Calculated properties

## MgAl2O4 spinel (#227), interstitial phosphorus
r2SCAN meta-GGA results
remark: the spin is unsure; a lower state may be missing; this charge state isn't settled
μ_P in the PAW sphere at defect charge state q = 0: 0.34 μB